Simulation summary

r2SCAN50 predicts that Ba₄SiGe₃N₈ (space group P4̄, no. 81) (remark: doubtful: it includes the strain energy of another functional's geometry) has an energy of mixing from BaSiN2 and BaGeN2 in the I-42d structure of 9.599 meV/atom.